Task: estimate the rev-vdW-DF2 result for a lone magnesium adatom on bare cubic-phase TaN(100) with a distorted structure (remark: a soft, vacancy-free slab, unlike the real crystal).
Answer: shortest adatom–N bond length at the global-minimum site 2.19 angstrom, Δz from the clean surface's topmost atom, at the most stable binding site 1.73 angstrom, net Bader charge at the lowest-energy adsorption site 0.70 e and adatom local spin magnetic moment, magnitude, by Hirshfeld analysis at the energetically most favorable site 0.00 μ_B